First-principles data

## (0 1 0) RuP4 surface [P21/c]
r²SCAN results
surface formation energy: 1.51 J m-2

## Ga2SiO5 [P-1], temperature: 600
Boltzmann equation in r²SCAN results
directionally averaged lattice contribution to the thermal conductivity at 600 K (DFT, r2SCAN): 4.2 W m-1 K-1
600 K lattice thermal conductivity (LTC) in the lowest-κ direction from r2SCAN Boltzmann transport calculations: 3.65 W m-1 K-1
lattice thermal conductivity anisotropy ratio κ_max/κ_min at 600 K (BTE, r2SCAN): 1.33
average phonon linewidth-to-frequency ratio at 600 K from the Boltzmann transport equation with r2SCAN: 3.71 %
ratio of coherence conductivity κ_c to total lattice thermal conductivity κ_L at 600 K (BTE with the r2SCAN functional): 22.10 %